Simulation summary

L12 Pd3Sn, under uniaxial strain of -0.5% in the [111] direction by DFT (PBEsol) (remark: without LO-TO splitting) => highest phonon wavenumber at q = 0 (without LO–TO splitting) 208 cm^-1